PBEsol gives rhombohedral RhZnH$_6$ [R$\bar{3}$, no. 148] an enthalpy of formation of 0.22 eV per atom. TM predicts that tetragonal Ni$_2$Sc$_3$Mg [P4/mmm, no. 123] (remark: doubtful: it includes the strain energy of another functional's geometry) has an enthalpy of formation of -0.30 eV per atom. mBEEF gives monoclinic GaBAl$_3$O$_8$ [Cm, no. 8] (remark: doubtful: it includes the strain energy of another functional's geometry) an enthalpy of formation of -2.66 eV per atom. r2SCAN predicts that rhombohedral MnCdSe$_2$ [R3m, no. 160] (remark: not the ground state) has an enthalpy of formation of -0.83 eV per atom. PET-OMat-S (machine-learned potential) gives orthorhombic ordered Sn$_{0.5}$Ge$_{2.5}$Pb [Pmm2, no. 25] an enthalpy of formation of 0.16 eV per atom. TM predicts that tetragonal AlAg$_2$Ti$_3$ [P4/mmm, no. 123] (remark: doubtful: it includes the strain energy of another functional's geometry) has an enthalpy of formation of -0.09 eV per atom. Measurements on Hg2U (P6/mmm) find a formation enthalpy of -3.9 kcal/mol. LDA predicts that hexagonal Hg$_2$U [P6/mmm, no. 191] has an enthalpy of formation of 0.10 eV per atom. rev-vdW-DF2 predicts that tetragonal Ni$_3$Hf$_5$ [P4/mmm, no. 123] (remark: doubtful: it includes the strain energy of another functional's geometry) has an enthalpy of formation of -0.36 eV per atom. PET-MAD-S 1.6 (machine-learned potential) gives tetragonal ordered GaP$_{0.4}$As$_{0.6}$ [I$\bar{4}$m2, no. 119] an enthalpy of formation of -0.47 eV per atom. PET-OMat-S (machine-learned potential) gives monoclinic Mg$_3$SrSiN$_4$ [Cm, no. 8] an enthalpy of formation of -0.94 eV per atom. BLYP predicts that cubic BiRbCs$_2$F$_6$ [Fm$\bar{3}$m, no. 225] has an enthalpy of formation of -2.90 eV per atom. PBEsol predicts that MoFe2Pt [I-4m2] (remark: doubtful) has an enthalpy of formation of -0.11 eV per atom. BEEF-vdW predicts that tetragonal Co$_4$NbSc$_3$ [P4/mmm, no. 123] (remark: doubtful: it includes the strain energy of another functional's geometry) has an enthalpy of formation of -0.30 eV per atom. PET-MAD-S 1.6 (machine-learned potential) gives orthorhombic SnInLaCa [Amm2, no. 38] an enthalpy of formation of -0.76 eV per atom. PBEsol gives orthorhombic SnSr$_2$O$_4$ [Fddd, no. 70] an enthalpy of formation of -2.38 eV per atom. r²SCAN-L gives trigonal Ru$_3$Mn$_8$Nb [P3m1, no. 156] (remark: doubtful: it includes the strain energy of another functional's geometry) an enthalpy of formation of -0.01 eV per atom.